DFT results

According to r2SCAN, V4AuC2As (No. 187) has a single-crystal elastic constant C13 of 143 GPa. At the r2SCAN level, Ba3Ge2 (P4/mbm) shows a density of states at the Fermi level of 0.70 per eV per atom and a band-structure Sommerfeld coefficient γ_band of 8.20 mJ/(mol K²). According to r2SCAN, a-W0.71Zr0.29 (remark: a learned potential made the glass) has a tensile modulus of 128.950 GPa. At the r2SCAN+SOC level, La3Co7B2 (No. 12) shows a MCA constant of 0.11 MJ/m³, a MAE of 0.016 meV per magnetic atom, a μ₀H_a of 1.1 T, a hardness parameter κ of 1.56 and a theoretical (BH)_max of 11 kJ/m³.